According to PET-OMat-S (machine-learned potential), Mo2 Ni1 Ru3 in P-6m2 has a formation enthalpy of 0.08 eV per atom. At the OFR2 level, Cs1 N2 V1 in Fd-3m shows a formation enthalpy of -1.00 eV per atom. According to r²SCAN+D3(BJ)-ATM, 1T-titanium(IV) sulfide (under +3.38% shear between [11-20] and [1-100]) has a theoretical band gap of 0.00 eV. In the lab, unstrained TiS2 (CdI2 type, P-3m1) shows a band gap of 0.3 eV (single crystal). At the r2SCAN level, CuGa3Sb2Te2 in P-4m2 shows a density ρ of 5.695 g cm⁻³, a mean NN distance of 2.615 Å, an a-axis lattice constant of 4.304 Å, a lattice constant c of 12.14 Å and an average Ga-site bond length (4 nearest neighbors) of 2.656 Å.